At the level of a mean-field microkinetic model on r2SCAN+rVV10//rev-vdW-DF2 (worse than guessing on published processes), thermal ALD of HfSi on Si-terminated HfSi(210) (axes b < c < a) from HfCpCl3, then SiH2I2 (doses: 10 Pa for 2 s then 100 Pa for 10 s, with 5 s purges) (remark: this model missed its lab check; the model has no sink for the precursor's carbon, so any that stays limits growth; some by-products' volatility is assumed; no growth of HfSi, with solid SiC favoured; that may be false, as this functional puts deposition too far uphill) shows a net Hf growth per cycle (400 °C) of 0.00 atoms/nm² and a net Si growth per cycle (400 °C) of 0.00 atoms/nm².